Computed values

SiMe3(NMe2) adsorbed on TiN(111), with a full layer of O in the places of the next N, and H on one O in three (coverage 1.08 per nm², intact) was studied in RPA@PBEsol//r2SCAN+rVV10 (remark: not checked against measurements; an idealized termination), where its E_slab+ads − E_slab − E_ads,free equals -1.01 eV.
Bis(ethylcyclopentadienyl)ruthenium adsorbed on a full inhibitor layer of 1-octanethiol (bound by OctSH → C8H17S* + ½ H2; 6.1 per nm²) on clean Cu(111) (1.48 nm² cell, gas at 10 Pa) was studied in transition-state theory on optB88-vdW//r2SCAN+rVV10 (remark: not checked against measurements; with estimated vibrations), where its base-10 logarithm of the equilibrium fractional coverage of the intact adsorbate at 250 °C, without reactions equals -8.9.
Within rev-vdW-DF2, an ordered monolayer of the carboxylic acid C19H38O2 (R-COOH → RCOO* + H*, R = octadecyl, H* on a surface anion) on clean (0001) facet of α-phase Al₂O₃ (3.41 molecules per nm², 2 per cell) (remark: this kind of calculation missed its lab check; such tilts were far too large) is found to have a mean chain tilt from the substrate normal of 53 degrees.
Within ωB97M-V//ωB97X-D3(BJ), the ionizing electron–InH₂(AsH₃) collision in the gas phase that yields the InH₂ cation, a neutral AsH₃ fragment and 2 free electrons (remark: not checked against measurements) is found to have a reaction threshold energy from thermochemistry at 0 K of 6.88 eV.
the gas-phase reaction Ag(NEt2) → Ag(NHEt) + C2H4 was studied in CCSD(T)//PBE0-D3(BJ) (remark: not checked against measurements), where its enthalpy of activation, ΔH‡, at T = 298 K for one step equals 206.8 kJ mol⁻¹.
Random vacancies on the Al sublattice of Al₈Mo₃ [C2/m] (6.1 per 100 lattice sites, or 8% of the Al sites, atoms at rest, averaged over directions) was studied in PBEsol + Kubo-Greenwood (remark: not checked against measurements; unreliable and perhaps mostly an artifact, as the method gives even the perfect crystal a sizable resistivity; the host has few or slow carriers, so it may be off severalfold), where its residual resistivity ρ0 equals 812 μΩ·cm and its concentration-normalised residual resistivity of the defects equals 130 μΩ cm per % of sites.
An O atom (bonded to 1 In and 2 Ga; 2.72 Å from the defect) at an O vacancy holding two H (charge +2; as one H on metal and a hydroxyl; the missing O was bonded to 4 Ga; nearest metals Ga at 1.8 Å, Ga at 2.0 Å, Ga at 2.2 Å, Ga at 2.2 Å and Ga at 3.3 Å) in amorphous In-Ga oxide (In:Ga = 1:2) was studied in LAK on r2SCAN geometries (remark: such values missed their lab check; a learned potential made the glass), where its ¹⁷O quadrupolar coupling constant C_Q equals 4.55 MHz.
an isolated neutral Rh–In atom pair (lowest electronic state found, head-on collision, by centre-of-mass energy) was studied in scalar-relativistic r2SCAN (remark: not checked against measurements), where its minimum internuclear distance at a collision energy of 1 eV equals 1.938 Å, its minimum internuclear distance at a collision energy of 3 eV equals 1.852 Å, its minimum internuclear distance at a collision energy of 10 eV equals 1.682 Å, its minimum internuclear distance at a collision energy of 30 eV equals 1.472 Å, its minimum internuclear distance at a collision energy of 100 eV equals 1.205 Å and its minimum internuclear distance at a collision energy of 300 eV equals 0.949 Å.